Computed values

We ran PBEsol on Sn4Hg2S3Te3 (Pm) and found that its E_form is -0.27 eV per atom. When LaNi₇O₁₂ (Im-3, no. 204) (6 GPa) is calculated with BEEF-vdW, the calculated Eg is 0.00 eV. When Li₂MnBr₅ (Cm, no. 8) is calculated with vdW-DF-cx, the calculated Eg is 0.71 eV. When Ti₆C₃S₂ (C2/m, no. 12) ((100)-plane biaxial strain: -1%) is calculated with PBEsol, the V/N is 12.7 Å³ per atom. When YCd2Al2 (I4/mmm) is calculated with PBEsol+SOC, the mean density of states in a window of roughly ±0.2 eV centred on EF is 0.243 states/eV per atom. We ran rev-vdW-DF2 on CrB-type NbB (Cmcm, no. 63) and found that its mean density of states in a window of roughly ±0.2 eV centred on EF is 0.245 states/eV per atom and its average electron speed at the Fermi level is 5.821 10⁵ m/s. We ran r2SCAN+D3(BJ) on ordered Hf₀.₇₅Zr₀.₂₅S₂ (C2/m, no. 12) and found that its energy difference ΔE with respect to the R-3m ordered configuration is 0.002 meV atom⁻¹. We ran PET-OMat-S (machine-learned potential) on AlMo2Mn (F-43m) (remark: not the ground state) and found that its V/N is 14.6 Å³ per atom. We ran PBEsol on LaRu₂FeO₆ (R3, no. 146) (remark: doubtful) and found that its V/N is 11.3 Å³ per atom. When Y3PdIn5 (P-62m) (+0.75% uniaxial strain along [1-100]) is calculated with HISS, the calculated Eg is 0.00 eV. We ran r²SCAN on KTcCl₆ (R-3m, no. 166) and found that its a is 9.260 angstrom, its c-axis lattice parameter is 8.388 angstrom, its theoretical density is 2.797 g/cm^3, its average nearest-neighbor distance ⟨dNN⟩ is 2.445 angstrom, its shortest Cl–neighbor distance in the first coordination shell is 2.305 angstrom and its longest Cl–neighbour distance in the first coordination sphere is 2.305 angstrom. When Cr₇Ga₃ (C2/m, no. 12) (under uniaxial strain of +3% in the [010] direction) is calculated with PBEsol (remark: doubtful), the longest Cr–neighbour distance in the first coordination sphere is 3.091 angstrom and the average Poisson strain is -0.717 %. When AgCu₄NiBi₂ (Pm, no. 6) is calculated with PBEsol, the V/N is 16.1 Å³ per atom. When ZrFePd₂ (I4/mmm, no. 139) is calculated with HSE06, the magnetic moment is 0.77 μB/atom. We ran r2SCAN+rVV10 on GeClBr (C2/m) and found that its effective mass of electrons is 0.46 m₀. When CoGe₂ (P4₂/mnm, no. 136) is calculated with HSEsol+SOC, the V/N is 15.8 Å³ per atom. We ran OFR2 on CoPd₃Ge₂ (P3m1, no. 156) and found that its magnetic moment is 0.15 μB/atom. When GaSb₃S₃Te₃ (Pm, no. 6) (uniaxial [010] strain of -1.5%, laterally clamped) is calculated with PBEsol+D3(BJ), the calculated Eg is 0.00 eV. When LiYbAg₂Sb₂ (P-3m1, no. 164) ((0001)-plane biaxial strain: +1.5%) is calculated with PBEsol, the V/N is 21.6 Å³ per atom. We ran PET-OMat-S (machine-learned potential) on Cr₆AlSi (P4/mmm, no. 123) and found that its softest optical mode frequency at q = 0 (negative if unstable) is 166.5 cm^-1. We ran PBEsol on ScCu₃O₆ (Cmmm, no. 65) and found that its mean density of states in a window of roughly ±0.2 eV centred on EF is 0.675 states/eV per atom. We ran evGW@r2SCAN on NaAlSe₂ (I-42d, no. 122) (in the unit cell of AgAlSe₂) and found that its calculated smallest direct gap is 5.502 eV. We ran r²SCAN on MoMn₂AlB₄ (Pmmm, no. 47) and found that its longitudinal wave speed cL in a polycrystal is 8.272 km/s, its vt (polycrystal) is 4.965 km/s and its Debye temperature from elastic constants is 778.4 K. We ran HSE06 on MgGa2SSe3 (P1) (+1% uniaxial strain along [001]) and found that its calculated smallest direct gap is 3.063 eV, its strain energy is 0.445 meV atom⁻¹ and its uniaxial stress (tension positive) is 0.656 GPa.